LDA run on InSeO3F (space group P2_1/m, No. 11), (100) face, 8.4 Å film finished: calculated E_g^dir = 2.708 eV
HSE06 run on Ba2HfSe4 (space group I4/mmm), (100) surface, 12.8 Å film finished: E_vac − E_CBM = 3.47 eV
r2SCAN+rVV10 run on ZnCrSF5 (space group P1, No. 1), mercury at the zinc position (Hg_Zn) (4-fold site), 1 in 4 finished: substitutional energy = 2.41 eV
r²SCAN run on GeSi6 (space group R-3m, No. 166), tin at the germanium position (Sn_Ge), 1 in 8 finished: cell parameter a = 3.884 Å, length of lattice vector c = 66.48 Å, ⟨d_NN⟩ (dopant site, 4-fold coordination) = 2.514 Å, volume change per atom = 0.907 %
HSE06 run on GaScMg (space group F-43m, No. 216) finished: calculated bandgap energy = 0.26 eV
PBEsol run on MnRb2I6 (space group Fm-3m, No. 225), (111) face, 19.2 Å film finished: largest local spin magnetic moment μ_spin = 3.187 Bohr magnetons
r²SCAN run on LuKO2 (space group R-3m, No. 166), (11-20) face, 8.4 Å film finished: surface energy = 1.33 J/m2
SOGGA run on CuRh3Ti2 (space group P-3m1, No. 164), (10-10) face, 3.7 Å film finished: electron work function = 4.27 eV
HSE06 run on Cu2ZnGeTe4 (space group I-4) (remark: doubtful) finished: calculated widest DOS gap near the Fermi level E_F = 0.729 eV
rev-vdW-DF2 run on CaYPt4Sn2 (space group P-6m2), (11-20) surface, 9.0 Å film (remark: doubtful: it includes the strain energy of another functional's geometry) finished: surface energy = 1.22 J/m2
HSE06 run on ZrHf5N6 (space group Cm, No. 8), neutral nitrogen vacancy (V_N) (site 4 of 6), 36-atom cell, from the pure elements (remark: doubtful: it includes the strain energy of another functional's geometry) finished: defect formation energy = 3.50 eV
r²SCAN run on Cu7Ni3 (space group C2/m, No. 12), (010) face, 5.3 Å film finished: surface energy = 2.07 J/m2
r²SCAN run on Al4Ga3N7 (space group C2/m, No. 12), germanium at the aluminum position (Ge_Al) (site 2 of 2), 1 in 16 finished: substitutional energy = 5.41 eV
HSE06 run on NiPdF2 (space group R-3m, No. 166), (11-20) face, 8.6 Å film (remark: doubtful: it includes the strain energy of another functional's geometry) finished: surface energy = 0.18 J/m2
r²SCAN run on Pt3In8Ga (space group Pm-3m) finished: cell parameter a = 6.444 Å
HSE12s run on KRb2As (space group P6_3/mmc, No. 194), (0001) face, 10.7 Å film finished: E_vac − E_CBM = 1.54 eV